| Compound | Symmetry | Case | Functional | Formation enthalpy [eV] |
|---|---|---|---|---|
| Be$_4$C$_2$NSc | R3m | $\mathrm{V_{N}}^{0}$, N-rich | r²SCAN | 4.7 |
| MgNi$_5$Pd$_{10}$Ti$_4$ | P4/m | $\mathrm{V_{Ti}}^{0}$, Ti-rich | r²SCAN | 3.7 |
| Y8AlSi2O16(AsO4) | P1 | neutral O vacancy, O-rich | r²SCAN | 2.7 |
| Gd2Si2O7 | P21/c | neutral Si vacancy, Si-rich | r²SCAN | 12.0 |
| Gd2VO2Se2 | R-3m | neutral V vacancy, V-rich | r²SCAN | 1.9 |
| Ag6Ga7O14 | R-3 | neutral O vacancy, O-rich | r²SCAN | 1.3 |
| Bi$_2$CaO$_4$ | C2/m | $\mathrm{V_{Bi}}^{0}$, Bi-rich | r²SCAN+rVV10 | 5.5 |
| CoMn$_3$MoN$_5$ | Cmc2$_1$ | $\mathrm{V_{N}}^{0}$, N-rich | r²SCAN | 0.5 |
| HfMgN$_4$Sr$_3$ | Pnna | $\mathrm{V_{N}}^{0}$, N-rich | r²SCAN+rVV10 | 3.6 |
| anorpiment (As$_2$S$_3$) | - | $\mathrm{V_{As}}^{0}$, As-rich | r²SCAN+rVV10 | 1.7 |
| Ba$_{13}$O$_{48}$Ta$_{16}$ | P$\bar{6}$m2 | $\mathrm{V_{O}}^{0}$, O-rich | r²SCAN | 5.9 |
| CuAu-I ordered As$_2$GaIn | - | $\mathrm{V_{In}}^{0}$, In-rich | r²SCAN+rVV10 | 3.4 |
| BaBiSn$_2$ | R$\bar{3}$m | $\mathrm{V_{Bi}}^{0}$, Bi-rich | r²SCAN+rVV10 | 0.5 |
| B$_5$C$_2$N$_3$Na$_2$ | C2 | $\mathrm{V_{N}}^{0}$, N-rich | r²SCAN | 6.7 |
| Li$_6$N$_6$PuZr$_2$ | P$\bar{3}$1m | $\mathrm{V_{N}}^{0}$, N-rich | r²SCAN | 3.7 |
| AsN$_{39}$Si$_{20}$Zn$_{20}$ | P1 | $\mathrm{V_{Zn}}^{0}$, Zn-rich | r²SCAN | 2.2 |
| Ge$_4$O$_{12}$Sr$_2$Th | P4/nbm | $\mathrm{V_{Sr}}^{0}$, Sr-rich | r²SCAN | 10.9 |
| AgInS$_2$Se$_2$Sn | Imma | $\mathrm{V_{Ag}}^{0}$, Ag-rich | r²SCAN+rVV10 | 1.3 |
| BRh$_6$Y$_2$ | Fm$\bar{3}$m | $\mathrm{V_{Y}}^{0}$, Y-rich | r²SCAN | 5.8 |
| BaNiO3 | Pnma | neutral O vacancy, O-rich | r²SCAN+U | 1.6 |
| CaTe$_2$Tl$_2$ | P$\bar{3}$m1 | $\mathrm{V_{Ca}}^{0}$, Ca-rich | r²SCAN+rVV10 | 4.3 |
| AsGaO$_6$Si | P312 | $\mathrm{V_{O}}^{0}$, O-rich | r²SCAN | 4.3 |
| CsY2CuTeSe3 | Cmcm | neutral Te vacancy, Te-rich | r²SCAN+rVV10 | 4.5 |
| Ca$_3$O$_4$V | Cmmm | $\mathrm{v_{V}}^{0}$, V-rich | r²SCAN+U | 1.8 |
| MgIn2SiAs4 | I-42m | neutral Mg vacancy, Mg-rich | r²SCAN | 3.6 |
| CaSn$_2$Te$_3$ | Immm | $\mathrm{V_{Ca}}^{0}$, Ca-rich | r²SCAN | 3.7 |
| Zn6Sc5N9 | R-3m | neutral N vacancy, N-rich | LDA | 0.5 |
| AlCd$_2$O$_6$Ta | P2$_1$/c | $\mathrm{V_{O}}^{0}$, O-rich | r²SCAN | 5.2 |
| O$_{49}$Ta$_2$Ti$_{22}$ | Pmm2 | $\mathrm{V_{O}}^{0}$, O-rich | r²SCAN+U | 1.1 |
| Er5Rh2Te2 | Cmce | neutral Er vacancy, Er-rich | r²SCAN+rVV10 | 1.7 |
| Cu$_3$FeS$_4$ | I$\bar{4}$2m | $\mathrm{V_{S}}^{0}$, S-rich | r²SCAN+rVV10 | 1.9 |
| GaO$_4$Pa | I4$_1$/a | $\mathrm{V_{O}}^{0}$, O-rich | HSE06 | 4.8 |